First-principles data

formula; symmetry; system; theory; E_form [eV atom⁻¹]
PaPo2; P4/nmm, tetragonal; spin-unpolarized; r2SCAN+rVV10; -0.39